With harmonic transition-state theory on rev-vdW-DF2, we obtain for the reaction cyclo[C(CH3)(NCH3)N(CH3)Si]* → SiN(C(CH3)(NCH3))(CH3)* on Ru(10-11) (remark: this method missed its lab check on barriers; a pose with a barely broken bond is lower; DFT didn't follow the whole path) a log10 of the forward rate constant in s⁻¹ (200 °C) of 6.7, a log10 of the forward rate constant in s⁻¹ (300 °C) of 7.7 and a log10 of the forward rate constant in s⁻¹ (400 °C) of 8.4.
Calculations on the elementary step Mo(cyclo[CCHCHCHCH])(CH2CHCH2)(CO)2(ads) → Mo(CH2CHCH2)(CO)2(ads) + cyclo[CCHCHCHCH](ads) on the Mo(321) surface with harmonic transition-state theory on RPBE//rev-vdW-DF2 (remark: the saddle has no imaginary mode on a rigid slab) yield a log10 of the forward rate constant in s⁻¹ (200 °C) of 8.6, a log10 of the forward rate constant in s⁻¹ (300 °C) of 9.4, a log10 of the forward rate constant in s⁻¹ (400 °C) of 9.9 and a log10 of the backward rate constant in s⁻¹ (300 °C, per site at unit coverages) of -2.8.